Computed values

Crystal & Space group & Case & Theory & Result \\
\hline
Co$_{9}$B$_{2}$CSn$_{3}$ & P-3m1 & - & r2SCAN & DOS within ~0.4 eV of E$_{F}$ 0.785 states/eV per atom \\
Ta2CSb2 & R-3m & W substituting for Ta, 1 in 14 & mBEEF & DOS within ~0.4 eV of E$_{F}$ 0.427 states/eV per atom \\
Ta$_{5}$As$_{2}$P$_{3}$ & P-6m2 & Sb$_{\mathrm{P}}$ defect (site 2 of 2), 1 in 9 & GAM & DOS within ~0.4 eV of E$_{F}$ 0.179 states/eV per atom \\
Pd3Ag & Cmmm & Cd substituting for Pd (next to 4 Ag and 8 Pd), 1 in 27 & r2SCAN+D3(BJ) & DOS within ~0.4 eV of E$_{F}$ 0.915 states/eV per atom \\
YZnGa5 & P4/mmm & In substituting for Ga (11-fold site), 1 in 20 & HISS & DOS within ~0.4 eV of E$_{F}$ 0.283 states/eV per atom \\
Nb$_{2}$AlC MAX phase & P6$_{3}$/mmc & Y$_{\mathrm{Nb}}$ defect, 1 in 16 & r2SCAN+D3(BJ)-ATM+SOC & DOS within ~0.4 eV of E$_{F}$ 0.343 states/eV per atom \\
Y4Ir3Au & P4/mmm & Ta substituting for Y (13-fold site), 25% Ta & OFR2 & DOS within ~0.4 eV of E$_{F}$ 0.616 states/eV per atom \\
ZrTiFe$_{2}$H$_{2}$ & C2/m & - & AM05 & DOS within ~0.4 eV of E$_{F}$ 0.679 states/eV per atom \\
Ta$_{9}$Zn$_{2}$Pd$_{25}$ & Cm & close pair & HSE06 & DOS within ~0.4 eV of E$_{F}$ 0.312 states/eV per atom \\
CoPtNi$_{2}$Al$_{4}$ & I4/mmm & Sn$_{\mathrm{Al}}$ defect, 1 in 16 & optB88-vdW & DOS within ~0.4 eV of E$_{F}$ 0.516 states/eV per atom; spin polarization around the Fermi energy -11.15 %; M$_{tot}$ per cell 2.591 μB; largest on-site spin moment 0.551 μB \\
fluorite PaO$_{2}$ & - & Zr$_{\mathrm{Pa}}$ defect, 1 in 8 & PBEsol & DOS within ~0.4 eV of E$_{F}$ 0.948 states/eV per atom \\
ScTaAu$_{8}$ & P4/m & - & HSE06 & DOS within ~0.4 eV of E$_{F}$ 0.263 states/eV per atom; G$_{H}$ 47.87 GPa; VRH-averaged elastic modulus E 130.5 GPa; largest normal-mode wavenumber at the simulation cell's Brillouin-zone center 224.2 cm^-1; ν$_{H}$ 0.364; polycrystalline longitudinal sound velocity 3.608 km s⁻¹ \\
ZnGeTe & P3m1 & - & r2SCAN & DOS within ~0.4 eV of E$_{F}$ 0.358 states/eV per atom \\
Ti$_{4}$NbC$_{4}$ & I4/m & Si$_{\mathrm{C}}$ defect, 1 in 16 & HISS & DOS within ~0.4 eV of E$_{F}$ 0.279 states/eV per atom \\
L12 Pt$_{3}$Sn & Pm-3m & - & rVV10 & DOS within ~0.4 eV of E$_{F}$ 0.343 states/eV per atom \\
Hf3CuGa3 & C2/m & Zr substituting for Hf (9-fold site), 1 in 18 & BEEF-vdW & DOS within ~0.4 eV of E$_{F}$ 0.579 states/eV per atom \\
Y$_{5}$Rh$_{2}$Au & Fmmm & neutral Au$_{\mathrm{Y}}$ defect (4-fold site), 32-atom cell & HSE12 & DOS within ~0.4 eV of E$_{F}$ 0.593 states/eV per atom \\
Sc$_{4}$Ru$_{3}$In & P4/mmm & - & HSE06 & DOS within ~0.4 eV of E$_{F}$ 0.406 states/eV per atom \\
La$_{2}$Ir$_{4}$CuGa$_{3}$ & P-4m2 & neutral Cu$_{\mathrm{i}}$ defect, 30-atom cell & HSE06 & DOS within ~0.4 eV of E$_{F}$ 0.308 states/eV per atom \\
Si$_{11}$C & P-4m2 & neutral Cu$_{\mathrm{i}}$ defect, 48-atom cell & r2SCAN+D3(BJ)-ATM & DOS within ~0.4 eV of E$_{F}$ 0.104 states/eV per atom \\
Pt$_{4}$In$_{7}$Fe & Amm2 & middle pair & PBEsol & DOS within ~0.4 eV of E$_{F}$ 0.535 states/eV per atom; spin polarization around the Fermi energy -35.08 %; M$_{tot}$ per cell 5.909 μB; largest on-site spin moment 3.127 μB \\
Pt3Al & I4/mcm & V substituting for Al, 1 in 8 & PBEsol & DOS within ~0.4 eV of E$_{F}$ 0.549 states/eV per atom \\
La5CSe4 & I4 & P substituting for Se, 1 in 12 & HSE06 & DOS within ~0.4 eV of E$_{F}$ 0.350 states/eV per atom \\
TaMnGa$_{2}$ & P4/mmm & neutral Ga$_{\mathrm{Mn}}$ defect, 32-atom cell & r2SCAN+rVV10 & DOS within ~0.4 eV of E$_{F}$ 0.393 states/eV per atom; spin polarization around the Fermi energy -18.69 %; M$_{tot}$ per cell 22.64 μB; largest on-site spin moment 3.565 μB \\